DFT results

AuRhTa [I4mm] by N12 => electronic density of states near the Fermi level (within about 0.2 eV) 0.581 states/eV per atom, ⟨v_F⟩ 3.621 10⁵ m/s
Tl4Bi3Sb [I4/mmm] by LDA (VWN) => electronic density of states near the Fermi level (within about 0.2 eV) 0.467 states/eV per atom
L12 Pd3Fe, -0.8% [110] uniaxial strain by DFT (PBEsol) => electronic density of states near the Fermi level (within about 0.2 eV) 0.853 states/eV per atom, ⟨v_F⟩ 2.776 10⁵ m/s, spin polarisation near the Fermi level -51.23 %, largest local magnetic moment (spin contribution) 3.326 Bohr magnetons, strain energy per atom 0.687 meV/atom, uniaxial tensile stress (negative in compression) -1.949 GPa; vs measured: unstrained Pd3Fe (AuCu3 type, Pm-3m): ordered moment 2.73 μB (for Fe, literature value, atomic order possibly incomplete)
V2ReS6 [Cm], on the lattice of Ta2ReS6 by rVV10 => electronic density of states near the Fermi level (within about 0.2 eV) 0.490 states/eV per atom, G_H 25.40 GPa, Young's modulus E in the Hill approximation 60.87 GPa, Poisson's ratio (Voigt–Reuss–Hill average) 0.198
Cu3Cr [Pmmn], +1% (001) biaxial strain by r2SCAN meta-GGA => electronic density of states near the Fermi level (within about 0.2 eV) 0.432 states/eV per atom, largest local magnetic moment (spin contribution) 3.623 Bohr magnetons
Ir2MnGe [Fm-3m] by rSCAN => electronic density of states near the Fermi level (within about 0.2 eV) 0.306 states/eV per atom, ⟨v_F⟩ 5.202 10⁵ m/s, spin polarisation near the Fermi level 95.17 %, largest local magnetic moment (spin contribution) 3.733 Bohr magnetons
SnCa2Ba [Cmcm], +0.8% (001) biaxial strain by DFT (PBEsol) => electronic density of states near the Fermi level (within about 0.2 eV) 0.553 states/eV per atom, strain energy per atom 0.397 meV/atom, average of the two in-plane principal stresses (tension taken as positive) 0.262 GPa
Sn2GaFe5 [I4/mmm] by PBEsol+SOC => electronic density of states near the Fermi level (within about 0.2 eV) 1.236 states/eV per atom, largest local magnetic moment (spin contribution) 2.537 Bohr magnetons, magnitude of the largest atomic orbital magnetic moment 0.060 Bohr magnetons